First-principles data

crystal, space group, functional, result
mercury vanadium bromide HgVBr3, P-1, r2SCAN+U+rVV10, calculated SOC-corrected band gap 0.00 eV
Ta3AsSe3, P6_3/m, r²SCAN, average imaginary part of the interband relative permittivity (800–2500 nm) 17
La8CoNi2, C2/m, r²SCAN, resistivity–mean free path product along the worst axis 41.4 ×10⁻¹⁶ Ω m²; transport spin polarization Pt 5 %
intermetallic Ca2MgZn3In4, P-4m2, r²SCAN, interband contribution to ε2 at 0.5 eV 29; interband contribution to ε2 at 0.75 eV 22; interband contribution to ε2 at 1 eV 20; interband contribution to ε2 at 1.25 eV 19; interband contribution to ε2 at 1.5 eV 23; interband contribution to ε2 at 2 eV 23